| compound | symmetry | system | functional | remark | result |
|---|---|---|---|---|---|
| cubic lanthana | Ia-3 | Ru_i, atoms exchanged with reservoirs of the pure elements | HSE06 | a lower state may be missing; a hybrid suits this metal reservoir poorly; not checked against measurements | midgap formation energy 1.90 eV; defect charge state q (EF at midgap) 2 e; E_form at the VBM (q = +4) -5.98 eV; E_form at the VBM (q = +3) -4.86 eV; E_form at the VBM (q = +2) -3.04 eV; E_form at the VBM (q = +1) 0.27 eV |
| a-Al2SiO5 | - | reaction Al-O + H2 → Al-H + H-O of one molecule with one Al-O bond, scission of a representative 1.74 Å bond, with 4 O around the attacked aluminum and 3 Al around the leaving oxygen, whose other bonds lie 100° and 129° from it | transition-state theory on r2SCAN+rVV10 | not checked against measurements; a learned potential made the glass; other bonds change too; the attacked bond doesn't fully break; a higher saddle may lie on the way; no tunnelling or back reaction | log10(A/s⁻¹) at 25 °C (ZPE term included in A) 13.2; log10(A/s⁻¹) at 400 °C (ZPE term included in A) 12.9; log10(A/s⁻¹) at 900 °C (ZPE term included in A) 12.7 |
| Hf on Ta's site in amorphous Ru37Ta37N26 | - | mean over sites | PBEsol on r2SCAN geometries | not checked against measurements; a learned potential made the glass; only 2 sites gave a value | E_f of the substitutional defect relative to bulk Hf and bulk Ta -0.68 eV |
| amorphous In-Ga-Zn-O (In:Ga:Zn = 1:3:6) | - | Zn atom (bonded to 4 O; 2.88 Å from the defect) at interstitial H (charge -1; as H on metal; nearest metals Zn at 1.7 Å, Ga at 1.9 Å, Zn at 2.1 Å, Ga at 2.4 Å and Zn at 2.9 Å) | r2SCAN | such values missed their lab check; a learned potential made the glass; usually not the lowest form at this charge | ⁶⁷Zn quadrupolar coupling constant C_Q -16.2 MHz; ηQ 0.62 |